When Rb$_{16}$B$_8$O$_{21}$ [P1] is calculated with r²SCAN, the self-trapping energy for holes is 1.11 eV and the depth of the in-gap state of the self-trapped hole is 2.51 eV.
We ran r²SCAN on Mg$_2$As$_2$O$_7$ [P2$_1$/c] and found that its self-trapping energy for holes is 0.95 eV, its depth of the in-gap state of the self-trapped hole is 2.40 eV and its depth of the self-trapped hole level on O is 2.40 eV.
When TaVO5 [Pnma] is calculated with r²SCAN, the self-trapping energy for holes is 0.57 eV and the depth of the in-gap state of the self-trapped hole is 1.68 eV.
When Sr(HS2)(SH) [P21] is calculated with r2SCAN+rVV10, the self-trapping energy for holes is 0.56 eV and the depth of the in-gap state of the self-trapped hole is 1.37 eV.